{"compound": "tetragonal ZrY2O5", "space_group": "No. 119", "method": "r2SCAN", "E_form [eV per atom]": -3.68}
{"compound": "tetragonal FeTiAs", "space_group": "No. 129", "method": "r2SCAN+rVV10", "E_form [eV per atom]": -0.70}
{"compound": "hexagonal Co4LuB", "space_group": "No. 191", "method": "r2SCAN", "maximum magnetic moment on an individual atom [μ_B]": 1.96, "saturation magnetisation μ_0M_s [T]": 0.78, "unsigned degree of spin polarisation at E_F [%]": 53, "ferromagnetic stabilization energy relative to the lowest competing magnetic order [meV per magnetic atom]": 3, "lab value": "saturation moment per atom = 0.357 μB"}
{"compound": "orthorhombic MoWCaO7", "space_group": "No. 28", "method": "HSE06", "theoretical direct gap E_g^dir [eV]": 5.17}
{"compound": "rhombohedral In2BiTe2", "space_group": "No. 166", "method": "r2SCAN+rVV10", "atomic volume [Å^3/atom]": 35.8}
{"compound": "orthorhombic OsReU", "space_group": "No. 63", "method": "r2SCAN", "atomic volume [Å^3/atom]": 18.1}
{"compound": "tetragonal HfTl2Br6", "space_group": "No. 128", "method": "rev-vdW-DF2", "reaction energy for loss of bromine as a solid [eV per Br atom]": 1.79}
{"compound": "rhombohedral Ni5Te2O12", "space_group": "No. 148", "method": "r2SCAN+U", "maximum magnetic moment on an individual atom [μ_B]": 1.70, "saturation magnetisation μ_0M_s [T]": 0.00, "ferromagnetic stabilization energy relative to the lowest competing magnetic order [meV per magnetic atom]": -8}
{"compound": "hexagonal GaFe3As", "space_group": "No. 187", "method": "r2SCAN", "net spin moment [Bohr magnetons per atom]": 1.44}
{"compound": "monoclinic AgSe2O5", "space_group": "No. 15", "method": "PBE+D3", "ρ [g cm⁻³]": 4.58, "Fermi-level density of states [per eV per atom]": 0.07}
{"compound": "Sm2Tc2O6N", "space_group": "I41md", "method": "r2SCAN", "E_form [eV per atom]": -2.41}
{"compound": "tetragonal PdLaSi3", "space_group": "No. 107", "method": "PBE", "net spin moment [Bohr magnetons per atom]": 0.00}
{"compound": "monoclinic Mg4LaNaP4", "space_group": "No. 13", "method": "r2SCAN", "net spin moment [Bohr magnetons per atom]": 0.00}
{"compound": "tetragonal Zr2Te", "space_group": "No. 129", "method": "r2SCAN+D4", "atomic volume [Å^3/atom]": 24.9}
{"compound": "V3Mn3BeGe2", "space_group": "P-62m", "method": "r2SCAN", "bulk modulus K [GPa]": 105}
{"compound": "orthorhombic ScMgLuSe4", "space_group": "No. 74", "method": "r2SCAN", "ΔE vs. competing phases [meV atom⁻¹]": 3}
{"compound": "orthorhombic LaBaAgTe3", "space_group": "No. 63", "method": "r2SCAN+rVV10", "E_form [eV per atom]": -1.56}
{"compound": "monoclinic VCrO4", "space_group": "No. 9", "method": "r2SCAN+U", "ρ [g cm⁻³]": 4.61, "ΔE vs. competing phases [meV atom⁻¹]": 41}
{"compound": "IrW2Te4I3", "space_group": "P312", "method": "r2SCAN+D4", "atomic volume [Å^3/atom]": 30.0}
{"compound": "HfNi5", "space_group": "P6/mmm", "method": "PBE", "atomic volume [Å^3/atom]": 12.8}
{"compound": "SrN2", "space_group": "I4/mmm", "method": "r2SCAN", "atomic volume [Å^3/atom]": 15.4}
{"compound": "orthorhombic VCaF7", "space_group": "No. 74", "method": "r2SCAN+rVV10", "net spin moment [Bohr magnetons per atom]": 0.00}
{"compound": "tetragonal Zn2Cd4Pm", "space_group": "No. 139", "method": "r2SCAN", "remark": "4f moments left out", "net spin moment [Bohr magnetons per atom]": 0.00}
{"compound": "orthorhombic ZnSiTe3", "space_group": "No. 54", "method": "r2SCAN+rVV10", "theoretical bandgap energy [eV]": 1.29}
{"compound": "Hg3Au2S4", "space_group": "I222", "method": "r2SCAN", "net spin moment [Bohr magnetons per atom]": 0.00}
{"compound": "triclinic NbFe2MnO6", "space_group": "No. 1", "method": "r2SCAN", "net spin moment [Bohr magnetons per atom]": 0.40}
{"compound": "CsAgBr2", "space_group": "P3221", "method": "r2SCAN+rVV10", "net spin moment [Bohr magnetons per atom]": 0.00}
{"compound": "tetragonal VEuHO2", "space_group": "No. 123", "method": "r2SCAN", "net spin moment [Bohr magnetons per atom]": 0.00}
{"compound": "MnTi4N5", "space_group": "R-3m", "method": "r2SCAN", "atomic volume [Å^3/atom]": 9.7}
{"compound": "tetragonal PdAgCs2Cl5", "space_group": "No. 123", "method": "r2SCAN+rVV10", "ρ [g cm⁻³]": 4.18, "ΔE vs. competing phases [meV atom⁻¹]": -16, "cohesive energy (E_coh) [eV per atom]": 3.24}
{"compound": "tetragonal TiFe2Si", "space_group": "No. 123", "method": "r2SCAN", "net spin moment [Bohr magnetons per atom]": 0.00}
{"compound": "orthorhombic Li5ON", "space_group": "No. 44", "method": "HSE06", "theoretical bandgap energy [eV]": 2.02}